Simulation summary

We ran ωB97M-V/SMD//B3LYP-D4 on the cleavage of the Si–N bond in the silicon nitride model cluster SiF₃-N(SiH₃)₂ by aqueous HF₂⁻ in the presence of NH₄⁺ (reactants plus 3 explicit H2O, preformed etchant complex conc. 1 M, associative mechanism) (remark: this method missed its lab check; rough, as its top isn't a saddle; ωB97M-V's Si-N barriers are far below those from measured etch rates) and found that its gas-phase electronic energy component of the Gibbs free energy of activation at 25 °C is 1.5 kJ/mol, its solvation contribution to the Gibbs free energy of activation (implicit solvent, 25 °C) is -30.8 kJ/mol, its ΔZPVE term in ΔG‡ (25 °C) is 7.3 kJ/mol, its ΔH_therm contribution to ΔG‡(25 °C) is 4.1 kJ/mol and its −TΔS contribution to ΔG‡ at 25 °C is 46.5 kJ/mol.
We ran optB86b-vdW on r²SCAN geometries on Wᵢ diffusion in HfN (hafnium nitride) in Fm-3m (remark: not checked against measurements) and found that its migration barrier in all three dimensions is 1.73 eV and its E_sol of W at the highest saddle point (μ_W = E_bulk) is 13.15 eV.
We ran rev-vdW-DF2 on the reaction P2* → 2 P* on Si-terminated CoSi2(111) (remark: the saddle has no imaginary mode on a rigid slab) and found that its P···P distance in the TS, breaking bond is 3.27 Å, its net Bader charge of the adsorbate at the transition state is -1.05 e and its ZPE correction to the forward barrier is -0.01 eV.
We ran harmonic transition-state theory on optB88-vdW//rev-vdW-DF2 on *Al(CH₃)₃Cl → *Al(CH₃)₃ + *Cl over Rh(211) (remark: the same calculation in rev-vdW-DF2 missed its lab check on barriers; the saddle is mainly another motion than the bond's breaking; further bonds break past the saddle) and found that its log10(k_rev/s⁻¹) at 300 °C, per site at unit coverages is 2.4.
We ran CCSD(T)//ωB97X-D3(BJ) on the gas-phase ion-pair formation e⁻ + YCl2(SMe) → YCl(SMe)⁺ + Cl⁻ + e⁻ (remark: not checked against measurements) and found that its thermodynamic threshold energy at 0 K is 8.03 eV.
When the reaction O-H* + MoO2Cl2 → O-MoO2Cl* + HCl at a full inhibitor layer of acetylacetone (enol) (bound by Hacac → C5H7O2* + H*; 0.7 per nm²) on amorphous SiO2 with 4.1 OH per nm² (1.45 nm² cell) is calculated with r²SCAN+rVV10 (remark: one patch of a glass that a learned potential made; the slab has a lower form), the reacting H-Cl distance at the transition state is 1.44 Å, the shorter reacting Mo–O bond distance at the saddle point is 1.99 Å, the longer of the two Mo-O distances involved in the reaction at the transition state is 2.41 Å, the reacting O-H distance at the transition state is 1.35 Å and the reacting Mo-Cl distance at the transition state is 2.96 Å.
We ran optB88-vdW//r²SCAN+rVV10 on the reaction MoCl5 → MoCl5* (between the inhibitors) at a full inhibitor layer of butanethiol (bound by BuSH → C4H9S* + ½ H2; 5.9 per nm²), less one molecule per cell, on clean molybdenum (110) surface (surface cell area 1.54 nm²) (remark: not checked against measurements; the inhibitors move aside, over an unknown barrier) and found that its ΔE, separated reactants → adsorbed products is -3.68 eV.
When the reaction Si-C + CH3OH → Si-OCH3 + H-C of one molecule with one Si-C bond in hydrogenated amorphous silicon carbonitride (SiCN:H) with 39% H (modelled as Si36N22C28H54) (at one 1.92 Å bond picked for a low transition state, with the attacked Si bonded to 2 N and 2 C, and the leaving C to 1 H and 3 Si at angles of 93°, 102° and 146° to the bond) is calculated with PBE0-D3(BJ) on r²SCAN+rVV10 geometries (remark: the glass is a bond-switching model), the calculated E_g(Γ) before the molecule arrives is 5.49 eV, the calculated band gap E_g of the simulation cell (Γ point, pre-reactive complex) is 5.57 eV, the calculated HOMO–LUMO gap of the transition-state cell at Γ is 5.51 eV and the calculated band gap E_g of the simulation cell (Γ point, product) is 5.54 eV.
We ran PBEsol on HSE06 geometries on the point defect Fe_Si in 4H-silicon carbide in P6₃mc (4H polytype, charge -1, spin 5/2, on the hexagonal site of Si, about C3v symmetry, nucleus: Fe with 4 C at 2.00 to 2.01 Å, part of the defect and with the most spin) and found that its site spin magnetisation (Voronoi-cell integration) is 3.542 electrons.
When the N_O defect in a-In-Ga-O (In/Ga = 3/1) (E_F at CBM, vs. ½N₂ and ½O₂, original O-site coordination: 1 Ga (2.01 Å) + 3 In (2.07, 2.08, 2.28 Å)) is calculated with HISS (remark: a learned potential made the glass; not checked against measurements, and a related check on crystals missed; one site in one model), the E_form, charge state +1 is 5.91 eV and the E_form, charge state -1 is 3.74 eV.
We ran r2SCAN on the point defect C_O in bixbyite indium oxide (in the q = +4 charge state) (remark: such values missed their lab check, which had only other elements; metastable, as the same atoms form a lower defect) and found that its In 3d binding energy shift relative to defect-free bulk in the initial-state approximation (single atom 2.0 Å from the defect centre) is 1.90 eV, its In 3d binding energy shift relative to defect-free bulk in the initial-state approximation (single atom 2.4 Å from the defect centre) is 1.89 eV, its In 3d binding energy shift relative to defect-free bulk in the initial-state approximation (single atom 2.5 Å from the defect centre) is 1.67 eV, its In 3d binding energy shift relative to defect-free bulk in the initial-state approximation (single atom 3.5 Å from the defect centre) is 1.48 eV, its In 3d BE shift vs. the defect-free crystal in the initial-state approximation (single atom 3.6 Å from the defect centre, 3rd highest in value of 3 environments at this distance) is 1.45 eV and its initial-state In 3d core-level shift (ΔBE) from pristine bulk for one atom in the shell 3.6 Å from the defect center, ranked 2nd of the shell's 3 site classes by decreasing value is 1.71 eV.
When the point defect Nᵢ in TiSi (titanium monosilicide) in Pnma (most stable position, N coordination: 4 Ti + 2 Si, N source: N₂(g)) is calculated with RPBE on rescaled r²SCAN geometries (remark: not checked against measurements), the solution energy E_sol excluding zero-point energy is 0.90 eV and the solution energy including r2SCAN zero-point energy is 0.91 eV.